DFT results

| Compound | Space group | Theory | Tuned share of exact exchange at short range [%] | Spread of the Wannier function that it's tuned on [Å²] |
|---|---|---|---|---|
| Ag1 Al1 Se4 Zn2 | I4̄2m | an optimally tuned hybrid (PBE-based) | 35.1 | 2.53 |
| BaCu2GeSe4 | P3121 | an optimally tuned hybrid (PBE-based) | 33.5 | 2.58 |
| As1 Ga3 Se1 Te2 | Cm | an optimally tuned hybrid (PBE-based) | 33.2 | 2.23 |
| Ga1 In2 Te4 Tl1 | I222 | an optimally tuned hybrid (PBE-based) | 24.7 | 4.08 |
| Mg2HgCdTe4 | I-42m | an optimally tuned hybrid (PBE-based) | 38.4 | 3.09 |
| Ag2 Se4 Si1 Sr1 | I222 | an optimally tuned hybrid (PBE-based) | 34.0 | 2.37 |
| strontium magnesium tungstate (Sr₂MgWO₆) | P2₁/c | an optimally tuned hybrid (PBE-based) | 25.3 | 1.21 |
| BST 50/50 (BaSrTi₂O₆) | I4mm | an optimally tuned hybrid (PBE-based) | 20.9 | 1.62 |
| Ag2 O6 Te1 Zr1 | R3̄ | an optimally tuned hybrid (PBE-based) | 43.0 | 0.71 |
| Ag2 Al1 Ga1 O4 | P3̄m1 | an optimally tuned hybrid (PBE-based) | 32.5 | 0.92 |
| lead metatantalate (PbTa₂O₆) | Pnma | an optimally tuned hybrid (PBE-based) | 22.9 | 1.21 |
| As1 In1 Te1 Zn1 | R3m | an optimally tuned hybrid (PBE-based) | 30.8 | 3.50 |
| B1 Cu2 In1 Se4 | I4̄ | an optimally tuned hybrid (PBE-based) | 25.9 | 4.67 |
| chalcopyrite copper thiogallate | - | an optimally tuned hybrid (PBE-based) | 24.9 | 3.31 |
| Al1 Cu2 In1 S4 | I4̄ | an optimally tuned hybrid (PBE-based) | 25.2 | 3.57 |
| Ba3 O9 Te2 | P6₃/mmc | an optimally tuned hybrid (PBE-based) | 26.0 | 1.89 |
| Lu4Hf3O12 | P-1 | an optimally tuned hybrid (PBE-based) | 28.5 | 1.12 |
| Ag1 Al1 Se1 Te1 | I2₁2₁2₁ | an optimally tuned hybrid (PBE-based) | 35.2 | 3.14 |
| Sc4Ti3SnO14 | R-3m | an optimally tuned hybrid (PBE-based) | 22.3 | 1.23 |
| La3BiO6 | Cmcm | an optimally tuned hybrid (PBE-based) | 23.6 | 1.70 |
| Cu1 Mg1 O4 V1 | Cmcm | an optimally tuned hybrid (PBE-based) | 25.6 | 1.87 |
| Li3CuO3 | P42/mnm | an optimally tuned hybrid (PBE-based) | 25.1 | 0.87 |
| chalcopyrite magnesium silicon arsenide | - | an optimally tuned hybrid (PBE-based) | 28.8 | 3.30 |
| Cd1 Hg1 S2 | P4̄m2 | an optimally tuned hybrid (PBE-based) | 26.5 | 2.67 |